[LDA] Pt2LiZn (P4/mmm): density of states N(E) averaged over approximately E_F ± 0.2 eV = 0.232 states/eV per atom, mean Fermi speed = 8.427 10⁵ m/s